DFT results

Mo<sub>3</sub>ZnS<sub>4</sub> (space group P1), H<sub>i</sub> center
functional: the study of a defect (r2SCAN, against HSE06's band edges)
defect formation energy for a midgap Fermi level, minimized over the allowed atomic chemical potentials: 1.40 eV

Ti<sub>2</sub>ThRbO<sub>6</sub> (space group Pm-3m), (100) facet
functional: DFT-r2SCAN
surface energy per unit area: 0.8 J m-2

SnSb<sub>3</sub>S<sub>3</sub>Br<sub>5</sub> (space group P1), (101) facet
functional: r2SCAN+rVV10
surface energy per unit area: 0.2 J m-2

Ni<sub>11</sub>Ge<sub>3</sub>Se<sub>2</sub> (space group I4/mmm), (001) facet
functional: r2SCAN+rVV10
surface energy per unit area: 0.2 J m-2

Sr11CaGdBi11Cu12S36 (space group Pm), (11-1) surface
functional: DFT-r2SCAN
remark: perhaps lowered by a distortion
surface energy per unit area: 0.5 J m-2

ZrLaN<sub>2</sub> (space group R-3m)
functional: DFT-r2SCAN
mass per unit volume: 7.33 g/cm3
decomposition energy ΔE<sub>d</sub> (compound minus competing phases): -18 meV atom⁻¹
cohesive energy E<sub>c</sub>: 6.56 eV atom⁻¹
density of states at the Fermi level: 0.27 per eV per atom

tetragonal Fe<sub>2</sub>B, (110) facet
functional: DFT-r2SCAN
surface energy per unit area: 3.0 J m-2

VOF3 (space group Imm2), (010) surface
functional: HSE06, as a correction to r2SCAN+rVV10
HSE06 ionisation potential (IP): 11.31 eV
E<sub>vac</sub> − E<sub>CBM</sub> (HSE06, most stable face): 6.50 eV

IrNiGe<sub>2</sub> (space group Pmn2<sub>1</sub>), (101) facet, slab: large
functional: BEEF-vdW, on RPBE's structures
energy of adsorption E<sub>ad</sub> of hydrogen at the BEEF-vdW level: -0.18 eV
energy of adsorption E<sub>ad</sub> of sulfur at the BEEF-vdW level: -1.14 eV
BEEF-vdW adsorption energy of H relative to that of S: 0.96 eV

Sr2TaN3 (space group C2/c)
functional: DFT-HSE06
calculated minimum direct energy gap: 3.54 eV
calculated energy gap including spin-orbit interaction: 3.50 eV

In<sub>9</sub>Ni<sub>4</sub>Nd<sub>11</sub> (space group Cmmm), (100) facet, spin polarization neglected
functional: DFT-r2SCAN
vacuum work function: 3.6 eV

TaScO<sub>4</sub> (space group P2<sub>1</sub>/c)
functional: r2SCAN+rVV10
cell volume per atom: 12 Å^3/atom